Calculated properties

Within DFT (r2SCAN), a (010)-oriented film of FeCoSi (approximately 7 Å thick, with Hf on the outermost Co sites) (remark: doubtful) is found to have a near-Fermi-level density of states (DOS, window half-width ≈ 0.2 eV) of 0.560 states/eV per atom, a DOS spin polarization near EF of -24.32 % and a highest spin magnetic moment among all atomic sites of 2.774 μ_B.